ωB97M-V//ωB97X-D3(BJ) predicts that gaseous TePh (name: phenyltellurium) (remark: not checked against measurements) has a first adiabatic ionization energy of 7.97 eV.